| Crystal | Case | Functional | Remark | log10(r_net / s⁻¹) per site at 250 °C, competing reactions neglected | log10(r_net / s⁻¹) per site at 400 °C, competing reactions neglected | log10(r_net / s⁻¹) per site at 550 °C, competing reactions neglected |
|---|---|---|---|---|---|---|
| pristine Cu(100) | reaction [C4H9S]* + MoCl5 → Cl* + [C4H9S]MoCl4 at a full inhibitor layer of butanethiol (bound by BuSH → C4H9S* + ½ H2; 5.9 per nm²), less one molecule per cell,, cell footprint 1.01 nm², gas pressure set to 10 Pa | transition-state theory on rev-vdW-DF2//r2SCAN+rVV10 | not checked against measurements; from a constrained structure, not a true saddle; the adsorbed precursor is ionized, so this holds only at about one per cell; the reference layer relaxed to a lower form; the top may be a constrained point on the way into the layer; with estimated vibrations | 4.1 | 4.1 | 3.8 |